Simulation summary

formula, space group, theory, magnetization M [Bohr magnetons per atom]
N2TiY, P1, r²SCAN, 0.0
NiO4Sc2, Fd-3m, r²SCAN+U, 0.0
CrNi8V3, Fmmm, GGA-PBEsol, 0.0
In2O3W, P2_1/c, HSE, 0.0